LAK run on YV2Ge2 (I4/mmm) finished: density of states within about 0.2 eV of the Fermi level = 0.350 states/eV per atom
PBEsol+SOC run on Heusler Au₂InY (Fm3̄m) finished: density of states within about 0.2 eV of the Fermi level = 0.416 states/eV per atom
DFT (r2SCAN) run on GeMgO₃ ilmenite finished: mean electronic relative permittivity = 3.379, long-wavelength refractive index (mean over directions) = 1.838, birefringence (extraordinary less ordinary index) = -0.081 [experiment: GeMgO3 (phase not stated): refractive index = 1.755 (at 589 nm, middle principal value)]
BLYP+D4+SOC run on Cu₃FrS₂ (P3̄m1) (remark: without LO-TO splitting) finished: highest zone-center phonon frequency = 418 cm⁻¹
PET-OMAD-S (machine-learned potential) run on Sc2In3YN6 (C2/m) finished: shear modulus (Hill average) = 93.53 GPa, Young's modulus (Hill average) = 238.8 GPa, Poisson's ratio (Hill average) = 0.277, longitudinal speed of sound in a polycrystal = 6.677 km/s, transverse speed of sound in a polycrystal = 3.711 km/s, elastic Debye temperature = 532.0 K
SevenNet-0 (machine-learned potential) run on TiCu3 (Pm-3m) finished: lowest optical phonon at the zone centre (negative if imaginary) = 146.7 cm⁻¹
PET-OMat-S (machine-learned potential) run on BaLaSi2Ge2 (P-3m1) finished: shear modulus (Hill average) = 21.33 GPa, Young's modulus (Hill average) = 56.29 GPa, elastic constant C11 = 76.84 GPa, elastic constant C12 = 48.65 GPa, elastic constant C13 = 35.66 GPa, elastic constant C33 = 75.12 GPa
optB88-vdW run on CrMn₂Ni (P4/mmm), under uniaxial strain of +0.75% in the [100] direction (remark: doubtful) finished: density of states within about 0.2 eV of the Fermi level = 0.961 states/eV per atom, mean Fermi velocity = 2.228 10⁵ m/s, spin polarisation near the Fermi level = -18.85 %, largest spin moment on one atom = 3.105 μB
hybrid DFT (HSE06) run on MnO₆Sr₂Te (I4/m) (remark: not the ground state) finished: net magnetic moment = 0.50 μB per atom
DFT (PBEsol) run on InAlB2N4 (Pm) finished: static dielectric constant = 14.1
PET-OMAD-S (machine-learned potential) run on HfMo₃Nb₂ (P4/mmm) finished: elastic constant C44 = 31.24 GPa, Poisson's ratio (Hill average) = 0.387, longitudinal speed of sound in a polycrystal = 4.659 km/s, transverse speed of sound in a polycrystal = 1.998 km/s, elastic Debye temperature = 262.6 K
PET-OMat-S (machine-learned potential) run on AuPt₅ (P4/mmm) finished: volume = 16.0 Å³ per atom
SOGGA run on RbMgAuSe2 (Cmme) finished: static dielectric constant = 11.8
DFT (r2SCAN) run on SiTiZn₂ (P4/mmm), (001) in-plane biaxial strain of +2% finished: volume = 14.4 Å³ per atom
hybrid DFT (HSE06) run on Al₂Co₂PbSi (Imma) finished: density of states within about 0.4 eV of the Fermi level = 0.229 states/eV per atom, spin polarisation near the Fermi level = 9.39 %, largest spin moment on one atom = 0.880 μB
r2SCAN+rVV10 run on rhombohedral BN finished: lattice constant a = 2.502 Å, lattice constant c = 9.680 Å, density = 2.356 g/cm³, mean distance to the nearest neighbour = 1.445 Å, shortest distance from N to its first shell of neighbours = 1.445 Å, longest distance from N to its first shell of neighbours = 1.445 Å [experiment: a = 2.504 Å (rhombohedral), density = 2.25 g/cm³ (rhombohedral)]
DFT (r2SCAN) run on GeN₄Sc₂Zn (I4̄), lattice fixed to that of ZnSc₂SnN₄ (remark: without LO-TO splitting) finished: highest zone-center phonon frequency = 630 cm⁻¹
r2SCAN+D4+SOC run on HgP₂ (Pna2₁), under uniaxial strain of -0.75% in the [001] direction finished: energy relative to the unstrained cell = 0.275 meV/atom, uniaxial stress, positive in tension = -0.521 GPa
DFT (r2SCAN) run on In₄N₂PSb (Pm) finished: lowest optical phonon at the zone centre (negative if imaginary) = 46.20 cm⁻¹
SCAN+rVV10 run on Cd4Zn2Se3STe2 (C2) finished: calculated band gap = 0.83 eV
DFT (r2SCAN) run on Ga (Cmcm) finished: lowest optical phonon at the zone centre (negative if imaginary) = 57.40 cm⁻¹
DFT (PBEsol) run on ordered Al₀.₅Ga₁.₅Se₃ (P1) finished: lowest optical phonon at the zone centre (negative if imaginary) = 47.69 cm⁻¹
r2SCAN+rVV10 run on TiIn3 (I4/mmm) finished: volume = 20.8 Å³ per atom
DFT (PBEsol) run on O₆PbSn₂Sr (R3), under uniaxial strain of -1.6% in the [0001] direction finished: volume = 14.8 Å³ per atom